| crystal | space group | case | method | remark | result |
|---|---|---|---|---|---|
| rhombohedral Cd<sub>2</sub>S<sub>2</sub>Se<sub>3</sub>Zn<sub>3</sub> | R3m | +2% biaxial strain in the (11-20) plane, other dimensions held | PET-OMAD-S (machine-learned potential) | without LO-TO splitting | highest-frequency Γ mode without LO–TO splitting 303 cm^-1 |
| K2CaZn2Te4 | C2/m | on the lattice of K2CaCd2Te4 | GGA-PBEsol | doubtful | total (electronic + ionic) dielectric constant 13.7 |